DFT results

* Na₂HgSiS₄ in I-42m, -4.5% uniaxial deformation along [110], cell otherwise fixed: r2SCAN (remark: without LO-TO splitting) maximum zone-center phonon frequency (no LO-TO splitting) 552 1/cm
* vanadium disilicide in Fddd: PBEsol computed energy band gap 0.00 eV [expt.: VSi2 (P6222): band gap = 0 eV (a metal, no gap)]
* AlB2-type zirconium diboride: r2SCAN (remark: without LO-TO splitting) maximum zone-center phonon frequency (no LO-TO splitting) 774 1/cm
* LaAuSn in P63mc: r²SCAN+D3(BJ) computed energy band gap 0.00 eV